Calculated properties

Calculations on Al3 Ga1 In1 N7 Y2 (Cm) with vdW-DF (remark: doubtful: it includes the strain energy of another functional's geometry) yield an enthalpy of mixing ΔH_mix from the Cm end members In3GaAl3N7 and Y3GaAl3N7 of 0.553 meV/atom.